{"formula": "Sn₂Ge₅Si", "sg": "R3m", "xc": "LDA", "density of states within about 0.2 eV of the Fermi level [states/eV per atom]": 0.029}
{"formula": "ZrHfPb₂O₆", "sg": "R3m", "xc": "RPBE", "calculated smallest direct gap [eV]": 3.140}
{"formula": "Mo3S4Te2", "case": "sheet, +0.8% uniaxial strain along a shortest lattice vector", "xc": "PBEsol", "transverse strain in the plane [%]": -0.171}
{"formula": "WP2", "sg": "Cmc21", "case": "-2.4% uniaxial strain along [100]", "xc": "LDA", "density of states within about 0.2 eV of the Fermi level [states/eV per atom]": 0.167, "energy relative to the unstrained cell [meV/atom]": 7.888, "uniaxial stress, positive in tension [GPa]": -7.277}